Calculated properties

Compound, Space group, System, Theory, Result
InAlP2, P-4m2, temperature: 300, r2SCAN+rVV10, "max. principal κL (300 K, BTE, r2SCAN) 41.87 W/m·K; r2SCAN-BTE orientationally averaged lattice thermal conductivity at 300 K in the isotopically pure limit 37.66 W/m·K; four-phonon scattering fraction for heat-carrying modes at 300 K from the Boltzmann transport equation with r2SCAN 8.4 %; r2SCAN BTE mean free path Λ50 at 50% thermal conductivity accumulation at 300 K 285.2 nm; BTE-calculated LTC along the a axis at 300 K using r2SCAN 41.87 W/m·K; lattice thermal conductivity along the b axis at 300 K (BTE, r2SCAN) 41.87 W/m·K"
rhombohedral W2Re2N, "R-3m, no. 166", -, "a learned potential, on a structure that the potential relaxed and DFT didn't", "mean atomic volume of the structure optimised with a machine-learned potential and not with DFT 13.07 Å^3/atom; energy of formation ΔEf from a machine-learned interatomic potential at the geometry optimized with that potential rather than DFT -0.064 eV per atom; MLP-predicted formation energy with respect to competing phases for a structure relaxed by the MLP only, without DFT 71 meV/atom"